Computed values

(010)-oriented monoclinic Sc4N2Se3 surface [C2/m, no. 12], 7.3 Å slab by GGA-PBEsol => ionization energy 4.82 eV
(110)-oriented cubic silver astatide surface [F-43m, no. 216], 9.4 Å slab by WC => ionization energy 5.33 eV
CaTiF6 [Fm-3m], (001) surface, 16.5 Å film by SOGGA => ionization energy 9.24 eV
RhTeCl [C2/m], sheet, 3 layers by r²SCAN+D3(BJ) => ionization energy 5.48 eV
(100)-oriented tetragonal AgHg2AlSe4 surface [I-42m, no. 121], 15.0 Å slab by GGA-PBEsol => ionization energy 5.91 eV
(010)-oriented monoclinic Ag2Zn2TeO6 surface [C2/m, no. 12], 4.6 Å slab by DFT-LDA => ionization energy 5.67 eV
(100)-oriented orthorhombic AlSiP3 surface [Pnma, no. 62], 11.7 Å slab by MS0 (remark: doubtful: the cells may differ in a second way, such as a distortion that only some of them made, so their differences needn't come from the stated change) => ionization energy 5.45 eV
(001)-oriented orthorhombic Rb2CoO3 surface [Cmce, no. 64], 13.0 Å slab by HSE (remark: not the ground state; doubtful: the cells may be in different spin or electronic states, so their differences needn't come from the stated change) => ionization energy 4.38 eV
Rb3NiO2, (100) film, about 9 Å thick by MS-B86bl => ionization energy 1.29 eV
InAlTe3 [P21/c], (001) surface, 11.1 Å film by DFT-LDA => ionization energy 5.40 eV
(11-20)-oriented trigonal SrZn2F6 surface [P-31m, no. 162], 10.6 Å slab by HISS => ionization energy 10.13 eV
(001)-oriented orthorhombic Rb2CuCl2Br2 surface [Cmce, no. 64], 3.6 Å slab by r²SCAN => ionization energy 6.02 eV
boron monoselenide, substitutional Al impurity at the B site (AlB) in a sheet, substituted fraction x = 1/32 by GGA-PBEsol => ionization energy 5.60 eV
Ag2CdGeS4 [I-42m], (100) surface, 11.2 Å film by r²SCAN => ionization energy 6.40 eV
(100)-oriented orthorhombic InAl2P2Sb surface [Imm2, no. 44], 12.3 Å slab by HSE => ionization energy 5.35 eV
(100)-oriented tetragonal FrNa2AsS4 surface [I-42m, no. 121], 7.2 Å slab by r²SCAN+D3(BJ) => ionization energy 5.82 eV
Y2PtAs2, (11-20) thin film, thickness t ≈ 8 Å (ordered-cell indices), Ni substitution at the outermost Pt sites by HISS => ionization energy 3.79 eV
CsPbAs [R3m], (010) surface, 10.9 Å film by HISS => ionization energy 3.35 eV
KCuTe [P63/mmc], (11-20) surface, 8.8 Å film by HSE => ionization energy 4.67 eV
Pt2SSe3, neutral S-on-Pt antisite (SPt) (next to 1 S and 5 Se) in a sheet, periodic cell with 24 atoms by HSE (remark: doubtful) => ionization energy 5.75 eV
(010)-oriented orthorhombic cadmium(II) telluride surface [Pbca, no. 61], 9.2 Å slab by HLE17 => ionization energy 6.74 eV [measured: CdTe (phase not stated): ionisation energy 5.78 eV (p-type, quoted as hole affinity)]
(11-20)-oriented rhombohedral cadmium monosulfide surface [R3m, no. 160], 6.2 Å slab by HSEsol => ionization energy 6.58 eV [measured: CdS (P63mc): ionisation energy 7.21 eV]
GaAlP2 [R-3m], (11-20) surface, 9.6 Å film by HSE => ionization energy 5.56 eV
(010)-oriented orthorhombic zinc metasilicate surface [Pnc2, no. 30], 3.6 Å slab by r²SCAN+D3(BJ)-ATM => ionization energy 6.37 eV
monoclinic ScSbSeTe2 [C2/m, no. 12], nanosheet, 2-layer slab by r²SCAN+D3(BJ)+SOC => ionization energy 5.26 eV
CdO [Fm-3m], (001) surface, 16.5 Å film by r²SCAN => ionization energy 5.00 eV
Rb2CdSnTe4 [I-42m], (100) surface, 8.8 Å film by GGA-PBEsol => ionization energy 5.34 eV
KH2MnPO5 [Pmn21], (100) surface, 5.7 Å film by LDA+U (remark: not the ground state) => ionization energy 5.19 eV
MgHg2Se3 [Imm2], (100) surface, 10.8 Å film by r²SCAN+D3(BJ) => ionization energy 5.83 eV
(100)-oriented orthorhombic YSc2N3 surface [Pmmn, no. 59], 9.7 Å slab by optB88-vdW => ionization energy 3.32 eV
(010)-oriented triclinic LiC2HO2 surface [P-1, no. 2], 14.1 Å slab by HSE => ionization energy 7.36 eV
In4AlAs5 [I-4], (100) surface, 19.0 Å film by HSE => ionization energy 4.97 eV